Computed values

We ran HSE06 on a 2D sheet of GeSb2STe3 and found that its computed bandgap is 0.46 eV.

When a neutral tellurium-on-antimony antisite defect in Sb2Se2Te in R-3m (+1% biaxial strain in the (0001) plane of the ordered structure, 35-atom supercell) is calculated with PBE+D3(BJ), the mean radial shift ⟨Δr⟩ of the defect's first neighbours (negative if inward) is 0.009 Å and the maximum host-atom displacement is 0.029 Å.

When a neutral missing arsenic atom (site 2 of 4) in In3Al2As4Sb in Cm (30-atom supercell, elemental reference states) is calculated with PBEsol, the ΔEf is 2.20 eV.

We ran rev-vdW-DF2 on a neutral missing iodine atom in CdI2-type FeI2 (simulation box of 24 atoms) and found that its electronic DOS in a window of about ±0.4 eV centered on the Fermi energy is 0.781 states/eV per atom, its DOS spin polarization near EF is -31.47 %, its net μ_spin per cell is 0.818 Bohr magnetons and its largest local magnetic moment (spin contribution) is 3.347 Bohr magnetons.

We ran PBE on a neutral missing lithium atom (next to 3 Bi and 9 Li) in Li5Bi in R32 (simulation box of 24 atoms) and found that its electronic DOS in a window of about ±0.4 eV centered on the Fermi energy is 0.376 states/eV per atom.

When the (010) facet of Ta2NbN3 in Amm2 (7.3 Å thick film) is calculated with PBEsol, the mean NN distance is 2.132 Å, the separation of the film's two opposite outermost atomic planes is 5.691 Å and the minimum interatomic distance is 2.036 Å.

When the (11-20) surface of AuAgAl in R3m (5.9 Å film) is calculated with PBEsol, the electronic DOS in a window of about ±0.2 eV centered on the Fermi energy is 0.301 states/eV per atom.

We ran HSE06@PBE on GaAl3P2As2 in Pm and found that its computed largest gap near EF is 2.135 eV and its computed ε(lowest unoccupied) − ε(highest occupied) is 2.135 eV.

When Cs6InAs3 in P2_1/m is calculated with HSE06@PBE, the computed bandgap is 1.16 eV.

When a neutral missing tantalum atom in Ta2WNb3C3N3 in P31m (simulation box of 36 atoms) is calculated with PBEsol, the mean radial shift ⟨Δr⟩ of the defect's first neighbours (negative if inward) is 0.083 Å and the maximum host-atom displacement is 0.118 Å.

When a 2D sheet of NbSnS4 in P2/m (4 layers thick) is calculated with PBE+D3(BJ), the cleavage energy Ecl is 0.45 J/m^2.

We ran PBE on the (11-20) surface of Ga2Al3P4As in R3m (7.9 Å film) and found that its valence band maximum below the vacuum level is 5.48 eV.

We ran PBEsol on La2LuAlO6 in C2/m and found that its me* is 1.12 m0.

We ran PW91 on WMoN2 in P-6m2 (with +1% equibiaxial strain applied parallel to (0001)) and found that its electronic DOS in a window of about ±0.4 eV centered on the Fermi energy is 0.580 states/eV per atom.

We ran r2SCAN on the (11-20) surface of CaCN2 in R-3m (7.4 Å film) and found that its mean NN distance is 1.514 Å, its separation of the film's two opposite outermost atomic planes is 5.445 Å and its minimum interatomic distance is 1.228 Å.

When Li2SiGeTa2O10 in C2 is calculated with PBEsol, the average distance between Ge and its 4 nearest neighbours is 1.750 Å and the average distance between Si and its 4 nearest neighbours is 1.641 Å.